Relaxed structures from a DFT study of Cu on Zr's site at the prismatic ⟨a⟩ edge dislocation in Zr (P63/mmc)

They can include metastable forms and reference structures, such as a clean host or a free molecule. Learned potentials proposed many of the starting structures, and made any amorphous part.

The defect in the dipole's cell (CuZr647), relaxed in PBEsol with the first 414 atoms held:
648
Lattice="42.8226 0 0 1.4974 33.2304 0 0 0 10.2462" pbc="T T T"
Zr 25.672 1.623 0.001
Zr 22.397 1.718 0.001
Zr 38.797 1.658 0.001
Zr 19.105 1.843 0.001
Zr 42.098 1.768 0.001
Zr 2.595 1.905 0.001
Zr 5.899 1.98 0.001
Zr 9.207 1.999 0
Zr 12.515 1.992 0
Zr 15.815 1.95 0.001
Zr 27.325 4.314 0.002
Zr 30.59 4.271 0.002
Zr 33.858 4.281 0.002
Zr 37.131 4.336 0.002
Zr 24.057 4.397 0.002
Zr 40.414 4.427 0.001
Zr 20.778 4.509 0.001
Zr 0.894 4.551 0.001
Zr 17.471 4.646 0.001
Zr 4.231 4.682 0.001
Zr 7.544 4.727 0
Zr 10.853 4.735 0
Zr 14.162 4.714 0.001
Zr 28.981 7.032 0.002
Zr 32.212 7.011 0.002
Zr 35.45 7.041 0.002
Zr 25.745 7.098 0.002
Zr 38.702 7.116 0.001
Zr 22.488 7.199 0.002
Zr 41.988 7.227 0.001
Zr 19.185 7.325 0.002
Zr 2.51 7.369 0
Zr 5.886 7.537 -0.001
Zr 15.815 7.493 0.002
Zr 9.193 7.571 0
Zr 12.492 7.559 0
Zr 27.467 9.833 0.002
Zr 30.615 9.784 0.002
Zr 33.768 9.786 0.002
Zr 36.917 9.84 0.002
Zr 24.33 9.92 0.002
Zr 40.05 9.937 0.001
Zr 21.213 10.041 0.002
Zr 43.151 10.082 0
Zr 18.153 10.219 0.001
Zr 3.355 10.304 0
Zr 6.324 10.525 0
Zr 15.158 10.459 0
Zr 9.267 10.57 -0.001
Zr 12.204 10.558 0.001
Zr 22.896 12.801 0.002
Zr 1.659 13.036 0
Zr 19.847 12.976 0.001
Zr 4.687 13.236 0
Zr 16.818 13.181 0.001
Zr 7.727 13.33 0
Zr 10.751 13.344 0
Zr 13.777 13.309 0.001
Zr 21.46 15.733 0.001
Zr 18.414 15.911 0.001
Zr 3.085 15.954 0
Zr 15.351 16.044 0
Zr 6.154 16.076 0
Zr 9.221 16.135 0
Zr 12.281 16.124 0
Zr 19.999 18.65 0.001
Zr 4.565 18.797 0
Zr 16.923 18.771 0
Zr 7.654 18.88 0
Zr 10.747 18.906 0
Zr 13.839 18.861 0
Zr 18.519 21.497 0
Zr 6.061 21.604 0
Zr 12.302 21.647 0
Zr 15.416 21.59 0
Zr 9.18 21.653 0
Zr 20.145 24.205 0
Zr 4.434 24.31 0.001
Zr 17.028 24.303 0
Zr 7.579 24.374 0
Zr 10.735 24.395 0
Zr 13.888 24.37 0
Zr 18.805 26.991 0
Zr 5.873 27.066 0.001
Zr 9.109 27.109 0
Zr 12.341 27.111 0
Zr 15.57 27.069 0
Zr 20.538 29.638 0
Zr 4.163 29.723 0.001
Zr 17.263 29.738 0
Zr 7.441 29.791 0
Zr 10.717 29.817 0
Zr 13.992 29.8 0
Zr 22.217 32.285 0.001
Zr 2.478 32.367 0.001
Zr 18.929 32.405 0.001
Zr 5.774 32.464 0.001
Zr 9.064 32.509 0
Zr 12.359 32.514 0
Zr 15.648 32.483 0.001
Zr 24.01 0.812 2.562
Zr 20.722 0.927 2.562
Zr 40.465 0.885 2.563
Zr 0.959 1.019 2.562
Zr 17.437 1.04 2.562
Zr 4.252 1.104 2.562
Zr 7.548 1.144 2.562
Zr 10.858 1.146 2.562
Zr 14.158 1.115 2.562
Zr 28.945 3.427 2.563
Zr 32.221 3.416 2.563
Zr 35.497 3.45 2.563
Zr 25.674 3.481 2.563
Zr 38.778 3.525 2.563
Zr 22.4 3.577 2.563
Zr 42.074 3.641 2.563
Zr 19.111 3.702 2.562
Zr 2.565 3.772 2.562
Zr 5.868 3.815 2.562
Zr 9.192 3.811 2.562
Zr 12.52 3.81 2.562
Zr 15.829 3.793 2.562
Zr 30.59 6.118 2.563
Zr 33.822 6.127 2.563
Zr 24.126 6.227 2.563
Zr 27.36 6.154 2.563
Zr 37.06 6.177 2.563
Zr 20.871 6.325 2.563
Zr 40.314 6.259 2.563
Zr 0.78 6.364 2.562
Zr 4.149 6.444 2.561
Zr 7.514 6.436 2.561
Zr 10.855 6.436 2.562
Zr 14.204 6.439 2.563
Zr 17.565 6.43 2.563
Zr 32.183 8.837 2.564
Zr 25.886 8.916 2.563
Zr 29.029 8.854 2.564
Zr 35.339 8.866 2.564
Zr 38.481 8.937 2.563
Zr 22.765 9.011 2.563
Zr 41.598 9.038 2.562
Zr 19.672 9.122 2.563
Zr 1.852 9.156 2.561
Zr 7.788 9.242 2.561
Zr 10.742 9.245 2.56
Zr 13.693 9.245 2.559
Zr 4.849 9.253 2.56
Zr 16.643 9.253 2.563
Zr 27.494 11.63 2.563
Zr 24.39 11.719 2.563
Zr 39.957 11.738 2.563
Zr 21.299 11.835 2.563
Zr 43.042 11.869 2.562
Zr 3.256 12.031 2.561
Zr 18.245 11.991 2.562
Zr 6.252 12.135 2.561
Zr 9.245 12.12 2.561
Zr 12.247 12.128 2.562
Zr 15.234 12.129 2.562
Zr 22.905 14.56 2.562
Zr 19.847 14.716 2.562
Zr 1.649 14.751 2.562
Zr 4.686 14.91 2.562
Zr 16.806 14.877 2.562
Zr 7.721 14.977 2.562
Zr 10.741 14.984 2.562
Zr 13.764 14.97 2.562
Zr 21.44 17.472 2.562
Zr 18.396 17.64 2.562
Zr 3.083 17.668 2.562
Zr 6.146 17.778 2.561
Zr 9.209 17.829 2.561
Zr 12.265 17.821 2.561
Zr 15.333 17.754 2.562
Zr 20.008 20.408 2.561
Zr 16.929 20.532 2.562
Zr 4.534 20.555 2.562
Zr 7.631 20.631 2.562
Zr 13.832 20.615 2.561
Zr 10.731 20.654 2.562
Zr 18.584 23.295 2.561
Zr 6 23.404 2.562
Zr 12.303 23.443 2.561
Zr 15.45 23.387 2.561
Zr 9.15 23.45 2.561
Zr 20.449 26.014 2.561
Zr 4.234 26.131 2.562
Zr 17.187 26.119 2.561
Zr 7.483 26.199 2.562
Zr 10.718 26.221 2.562
Zr 13.95 26.192 2.561
Zr 22.161 28.705 2.562
Zr 2.528 28.824 2.562
Zr 18.88 28.819 2.561
Zr 5.808 28.908 2.562
Zr 15.611 28.906 2.561
Zr 9.079 28.956 2.562
Zr 12.346 28.957 2.561
Zr 23.836 31.37 2.562
Zr 20.542 31.496 2.562
Zr 43.67 31.486 2.562
Zr 4.143 31.59 2.562
Zr 17.265 31.596 2.562
Zr 7.425 31.656 2.562
Zr 10.708 31.683 2.562
Zr 13.991 31.662 2.562
Zr 25.672 1.623 5.125
Zr 22.397 1.718 5.124
Zr 38.797 1.658 5.125
Zr 19.105 1.843 5.124
Zr 42.098 1.768 5.124
Zr 2.595 1.905 5.124
Zr 5.899 1.98 5.124
Zr 9.207 1.999 5.123
Zr 12.515 1.992 5.123
Zr 15.815 1.95 5.124
Zr 27.325 4.314 5.125
Zr 30.59 4.271 5.125
Zr 33.857 4.28 5.125
Zr 37.131 4.336 5.125
Zr 24.057 4.397 5.125
Zr 40.414 4.427 5.124
Zr 20.778 4.509 5.124
Zr 0.894 4.551 5.124
Zr 17.471 4.646 5.124
Zr 4.231 4.682 5.124
Zr 7.544 4.728 5.123
Zr 10.853 4.735 5.123
Zr 14.162 4.714 5.124
Zr 28.981 7.032 5.125
Zr 32.212 7.011 5.125
Zr 35.45 7.041 5.125
Zr 25.745 7.098 5.125
Zr 38.702 7.116 5.125
Zr 22.489 7.199 5.125
Zr 41.988 7.227 5.124
Zr 19.185 7.325 5.125
Zr 2.51 7.369 5.123
Zr 5.886 7.537 5.122
Zr 15.815 7.493 5.125
Zr 9.193 7.571 5.123
Zr 12.492 7.559 5.123
Zr 27.467 9.833 5.125
Zr 30.615 9.784 5.125
Zr 33.768 9.786 5.125
Zr 36.917 9.84 5.125
Zr 24.33 9.92 5.125
Zr 40.05 9.937 5.124
Zr 21.213 10.041 5.125
Zr 43.151 10.082 5.123
Zr 18.153 10.219 5.124
Zr 3.355 10.304 5.123
Zr 6.324 10.525 5.123
Zr 15.158 10.459 5.123
Zr 9.267 10.57 5.123
Zr 12.204 10.558 5.124
Zr 22.896 12.801 5.125
Zr 1.659 13.036 5.123
Zr 19.847 12.975 5.125
Zr 4.687 13.236 5.123
Zr 16.818 13.181 5.124
Zr 7.727 13.33 5.123
Zr 10.75 13.344 5.123
Zr 13.776 13.309 5.124
Zr 21.46 15.733 5.124
Zr 18.414 15.911 5.124
Zr 3.085 15.954 5.123
Zr 15.351 16.044 5.124
Zr 6.154 16.076 5.123
Zr 9.221 16.135 5.123
Zr 12.281 16.124 5.123
Zr 19.999 18.65 5.124
Zr 4.565 18.797 5.123
Zr 16.923 18.771 5.124
Zr 7.654 18.88 5.123
Zr 10.747 18.906 5.123
Zr 13.839 18.861 5.123
Zr 18.519 21.497 5.123
Zr 6.061 21.604 5.123
Zr 12.302 21.647 5.123
Zr 15.416 21.59 5.123
Zr 9.18 21.653 5.123
Zr 20.145 24.205 5.123
Zr 4.434 24.31 5.124
Zr 17.028 24.303 5.123
Zr 7.579 24.374 5.123
Zr 10.735 24.395 5.123
Zr 13.888 24.37 5.123
Zr 18.805 26.991 5.123
Zr 5.873 27.066 5.124
Zr 9.109 27.109 5.123
Zr 12.341 27.111 5.123
Zr 15.57 27.069 5.123
Zr 20.538 29.638 5.123
Zr 4.163 29.723 5.124
Zr 17.263 29.738 5.123
Zr 7.441 29.791 5.123
Zr 10.717 29.817 5.123
Zr 13.992 29.8 5.123
Zr 22.217 32.285 5.124
Zr 2.478 32.367 5.124
Zr 18.929 32.405 5.124
Zr 5.774 32.464 5.124
Zr 9.064 32.509 5.124
Zr 12.359 32.514 5.123
Zr 15.648 32.483 5.124
Zr 24.01 0.812 7.685
Zr 20.722 0.927 7.685
Zr 40.465 0.885 7.686
Zr 0.959 1.019 7.685
Zr 17.437 1.04 7.685
Zr 4.252 1.104 7.685
Zr 7.547 1.144 7.685
Zr 10.857 1.146 7.685
Zr 14.158 1.115 7.685
Zr 28.945 3.427 7.686
Zr 32.221 3.416 7.686
Zr 35.497 3.45 7.686
Zr 25.674 3.481 7.686
Zr 38.778 3.526 7.686
Zr 22.4 3.577 7.686
Zr 42.074 3.641 7.686
Zr 19.111 3.702 7.685
Zr 2.565 3.772 7.686
Zr 5.868 3.815 7.685
Zr 9.192 3.811 7.685
Zr 12.52 3.81 7.685
Zr 15.829 3.793 7.685
Zr 30.59 6.118 7.686
Zr 33.822 6.127 7.686
Zr 24.126 6.227 7.686
Zr 27.36 6.154 7.686
Zr 37.06 6.177 7.686
Zr 20.871 6.325 7.686
Zr 40.314 6.259 7.686
Zr 0.78 6.364 7.685
Zr 4.149 6.444 7.684
Zr 7.513 6.436 7.684
Zr 10.855 6.436 7.685
Zr 14.203 6.439 7.686
Zr 17.565 6.43 7.686
Zr 32.183 8.837 7.687
Zr 25.886 8.916 7.686
Zr 29.029 8.854 7.687
Zr 35.339 8.866 7.687
Zr 38.481 8.937 7.686
Zr 22.765 9.011 7.686
Zr 41.598 9.038 7.685
Zr 19.672 9.122 7.686
Zr 1.852 9.156 7.684
Zr 7.788 9.242 7.684
Zr 10.742 9.245 7.683
Zr 13.693 9.245 7.682
Zr 4.849 9.253 7.683
Zr 16.643 9.253 7.686
Zr 27.495 11.63 7.686
Zr 24.39 11.719 7.686
Zr 39.957 11.738 7.686
Zr 21.299 11.835 7.686
Zr 43.042 11.869 7.685
Zr 3.256 12.031 7.684
Zr 18.245 11.991 7.685
Zr 6.252 12.135 7.684
Zr 9.245 12.12 7.684
Zr 12.247 12.129 7.685
Zr 15.234 12.129 7.685
Zr 22.905 14.56 7.686
Zr 19.847 14.716 7.685
Zr 1.649 14.751 7.685
Zr 4.686 14.91 7.685
Zr 16.806 14.877 7.685
Zr 7.721 14.977 7.685
Zr 10.741 14.984 7.685
Zr 13.764 14.969 7.685
Zr 21.44 17.472 7.685
Zr 18.396 17.64 7.685
Zr 3.083 17.668 7.685
Zr 6.146 17.778 7.684
Zr 9.209 17.829 7.684
Zr 12.265 17.821 7.684
Zr 15.333 17.754 7.685
Zr 20.008 20.408 7.684
Zr 16.929 20.532 7.684
Zr 4.534 20.555 7.685
Zr 7.631 20.631 7.685
Zr 13.832 20.615 7.684
Zr 10.731 20.654 7.685
Zr 18.584 23.295 7.684
Zr 6 23.404 7.685
Zr 12.303 23.443 7.684
Zr 15.45 23.387 7.684
Zr 9.15 23.45 7.684
Zr 20.449 26.014 7.684
Zr 4.234 26.131 7.685
Zr 17.187 26.119 7.684
Zr 7.483 26.199 7.685
Zr 10.719 26.221 7.684
Zr 13.95 26.192 7.684
Zr 22.161 28.705 7.685
Zr 2.528 28.824 7.685
Zr 18.88 28.819 7.685
Zr 5.808 28.908 7.685
Zr 15.611 28.906 7.684
Zr 9.079 28.956 7.684
Zr 12.346 28.957 7.685
Zr 23.836 31.37 7.685
Zr 20.542 31.496 7.685
Zr 43.67 31.486 7.686
Zr 4.143 31.59 7.685
Zr 17.265 31.596 7.685
Zr 7.425 31.656 7.685
Zr 10.708 31.683 7.685
Zr 13.991 31.662 7.685
Zr 32.23 1.546 0
Zr 28.947 1.56 0.002
Zr 35.511 1.582 0.002
Zr 29.076 12.612 0.001
Zr 32.176 12.574 0.001
Zr 35.279 12.607 0.001
Zr 25.978 12.686 0.001
Zr 38.373 12.697 0.001
Zr 41.447 12.83 0.001
Zr 33.693 15.395 0
Zr 27.571 15.467 0.004
Zr 24.505 15.573 0.002
Zr 39.82 15.587 0.004
Zr 42.861 15.771 0.003
Zr 29.139 18.245 0.007
Zr 32.175 18.24 0.002
Zr 35.164 18.247 0.004
Zr 26.095 18.338 0
Zr 38.217 18.329 0.011
Zr 23.054 18.494 -0.001
Zr 30.669 21.062 0.001
Zr 21.607 21.376 0.001
Zr 42.682 21.392 0.001
Zr 2.954 21.514 0.001
Zr 26.297 23.968 0.017
Zr 23.252 24.091 0.001
Zr 41.018 24.101 0.012
Zr 1.298 24.213 0.001
Zr 25.356 26.787 0
Zr 28.714 26.77 0
Zr 32.08 26.752 0.017
Zr 35.404 26.755 0.023
Zr 22.058 26.888 0.002
Zr 42.165 26.885 0.008
Zr 2.623 26.987 0.002
Zr 27.104 29.424 0.002
Zr 30.421 29.391 0.008
Zr 37.064 29.39 0.007
Zr 23.821 29.514 0
Zr 40.371 29.467 0.001
Zr 43.693 29.613 0.002
Zr 28.786 32.097 0.002
Zr 32.083 32.074 0
Zr 35.39 32.082 0.001
Zr 38.678 32.127 0.001
Zr 25.502 32.177 0.001
Zr 41.978 32.229 0.002
Zr 29.269 23.963 0.059
Zr 37.991 23.951 0.061
Zr 33.655 21.282 0.266
Zr 27.295 0.736 2.563
Zr 30.585 0.711 2.563
Zr 33.874 0.721 2.563
Zr 37.162 0.775 2.563
Zr 30.608 11.582 2.563
Zr 33.733 11.585 2.563
Zr 36.852 11.643 2.563
Zr 32.159 14.324 2.563
Zr 29.071 14.37 2.563
Zr 35.256 14.363 2.563
Zr 25.985 14.45 2.563
Zr 38.339 14.46 2.563
Zr 41.418 14.582 2.563
Zr 30.628 17.103 2.562
Zr 33.684 17.098 2.562
Zr 27.557 17.193 2.562
Zr 36.75 17.175 2.562
Zr 24.492 17.31 2.562
Zr 39.82 17.319 2.563
Zr 42.862 17.504 2.562
Zr 29.141 19.94 2.562
Zr 32.125 19.883 2.562
Zr 35.207 19.903 2.563
Zr 26.102 20.051 2.562
Zr 38.209 20.056 2.562
Zr 23.068 20.236 2.561
Zr 41.224 20.247 2.563
Zr 1.449 20.434 2.563
Zr 30.933 22.666 2.563
Zr 36.351 22.71 2.563
Zr 27.84 22.768 2.562
Cu 33.644 22.828 2.563
Zr 24.791 22.984 2.562
Zr 39.47 22.956 2.564
Zr 21.712 23.168 2.561
Zr 42.546 23.182 2.563
Zr 2.851 23.316 2.563
Zr 33.712 25.536 2.564
Zr 27.098 25.74 2.561
Zr 30.404 25.689 2.563
Zr 37.069 25.721 2.563
Zr 23.751 25.884 2.561
Zr 40.431 25.894 2.563
Zr 43.777 26.024 2.563
Zr 28.771 28.516 2.562
Zr 32.115 28.475 2.564
Zr 35.362 28.488 2.563
Zr 25.46 28.577 2.562
Zr 38.71 28.558 2.563
Zr 42.053 28.712 2.563
Zr 30.438 31.225 2.563
Zr 33.734 31.22 2.563
Zr 37.03 31.244 2.563
Zr 27.127 31.273 2.562
Zr 40.342 31.344 2.562
Zr 33.656 21.28 4.859
Zr 32.23 1.546 5.126
Zr 28.947 1.56 5.125
Zr 35.512 1.581 5.125
Zr 29.076 12.611 5.125
Zr 32.176 12.574 5.125
Zr 35.279 12.607 5.125
Zr 25.978 12.686 5.125
Zr 38.373 12.697 5.125
Zr 41.448 12.83 5.125
Zr 30.643 15.41 5.13
Zr 33.693 15.395 5.126
Zr 27.571 15.467 5.122
Zr 36.755 15.469 5.129
Zr 24.505 15.572 5.123
Zr 39.82 15.586 5.122
Zr 42.861 15.771 5.122
Zr 29.139 18.244 5.117
Zr 32.175 18.239 5.123
Zr 35.164 18.245 5.122
Zr 26.095 18.337 5.124
Zr 38.217 18.329 5.114
Zr 23.054 18.493 5.125
Zr 41.253 18.509 5.127
Zr 1.486 18.679 5.126
Zr 27.674 21.087 5.132
Zr 30.67 21.06 5.124
Zr 36.628 21.054 5.127
Zr 24.661 21.223 5.128
Zr 39.636 21.222 5.144
Zr 21.607 21.376 5.122
Zr 42.682 21.392 5.125
Zr 2.954 21.514 5.124
Zr 26.297 23.968 5.107
Zr 29.269 23.963 5.069
Zr 37.991 23.952 5.069
Zr 23.253 24.091 5.122
Zr 41.019 24.101 5.115
Zr 1.299 24.212 5.125
Zr 25.356 26.787 5.124
Zr 28.713 26.77 5.123
Zr 32.08 26.753 5.109
Zr 35.404 26.755 5.104
Zr 38.803 26.766 5.131
Zr 22.058 26.888 5.121
Zr 42.165 26.885 5.118
Zr 2.624 26.987 5.122
Zr 27.104 29.423 5.123
Zr 30.42 29.391 5.118
Zr 33.746 29.407 5.135
Zr 37.065 29.39 5.119
Zr 23.821 29.514 5.125
Zr 40.371 29.467 5.125
Zr 43.693 29.613 5.123
Zr 28.786 32.097 5.124
Zr 32.082 32.074 5.126
Zr 35.39 32.082 5.125
Zr 38.678 32.127 5.124
Zr 25.502 32.177 5.124
Zr 41.978 32.229 5.124
Zr 32.16 23.966 5.163
Zr 35.125 23.974 5.205
Zr 27.293 0.733 7.686
Zr 30.58 0.707 7.686
Zr 33.879 0.718 7.686
Zr 37.164 0.774 7.686
Zr 30.608 11.582 7.686
Zr 33.733 11.584 7.686
Zr 36.852 11.642 7.686
Zr 32.157 14.325 7.686
Zr 29.066 14.373 7.686
Zr 35.259 14.363 7.686
Zr 25.983 14.452 7.685
Zr 38.344 14.461 7.686
Zr 41.42 14.582 7.686
Zr 30.627 17.13 7.686
Zr 33.684 17.115 7.686
Zr 27.561 17.183 7.686
Zr 36.749 17.197 7.686
Zr 24.493 17.306 7.685
Zr 39.813 17.307 7.686
Zr 42.861 17.495 7.685
Zr 29.152 19.924 7.685
Zr 32.206 19.909 7.685
Zr 35.122 19.912 7.686
Zr 26.098 20.044 7.685
Zr 38.194 20.018 7.685
Zr 23.063 20.241 7.684
Zr 41.235 20.245 7.686
Zr 1.452 20.439 7.686
Zr 33.638 22.634 7.684
Zr 30.696 22.66 7.685
Zr 36.59 22.697 7.685
Zr 27.776 22.782 7.686
Zr 24.788 23.005 7.684
Zr 39.508 23.024 7.687
Zr 21.71 23.168 7.684
Zr 42.552 23.188 7.687
Zr 2.855 23.315 7.686
Zr 30.429 25.644 7.686
Zr 27.095 25.732 7.684
Zr 33.727 25.66 7.687
Zr 37.04 25.665 7.687
Zr 23.739 25.892 7.684
Zr 40.487 25.909 7.686
Zr 43.787 26.032 7.686
Zr 28.77 28.498 7.686
Zr 32.07 28.468 7.686
Zr 35.408 28.478 7.686
Zr 25.464 28.57 7.685
Zr 38.716 28.553 7.686
Zr 42.058 28.708 7.686
Zr 30.427 31.215 7.686
Zr 33.735 31.224 7.686
Zr 37.039 31.239 7.686
Zr 27.126 31.268 7.686
Zr 40.345 31.343 7.686
Zr 30.642 15.41 10.242
Zr 36.754 15.47 10.243
Zr 41.253 18.509 10.245
Zr 1.486 18.679 10.245
Zr 27.674 21.087 10.239
Zr 36.628 21.054 10.245
Zr 24.661 21.223 10.242
Zr 39.637 21.222 10.229
Zr 32.16 23.966 10.212
Zr 35.125 23.973 10.17
Zr 38.803 26.766 10.242
Zr 33.746 29.407 10.238
